RPBE on r2SCAN geometries predicts that Sb dissolved in Os-Al compound OsAl [Pm-3m] (rich limits from the elemental reference phases or the onset of spontaneous vacancy formation, neglecting secondary compound phases) (remark: the same calculation in r2SCAN missed its lab check; this route is in doubt) has a Q (V_Os mechanism, equilibrium, Os-rich, from the most stable site) of 4.53 eV, an activation energy for Al-vacancy-mediated diffusion at equilibrium under Os-rich conditions, referenced to the most stable site of 5.34 eV, an activation energy for Os-vacancy-mediated diffusion at equilibrium under Al-rich conditions, referenced to the most stable site of 3.20 eV and a Q (V_Al mechanism, equilibrium, Al-rich, from the most stable site) of 6.92 eV.